{"compound": "RuAl2", "space_group": "I4/mmm", "system": "+0.5% biaxial strain in the (001) plane", "method": "MACE-MPA-0 (machine-learned potential)", "lowest optical-branch frequency at the BZ center (negative for an imaginary mode) [cm-1]": 225.7}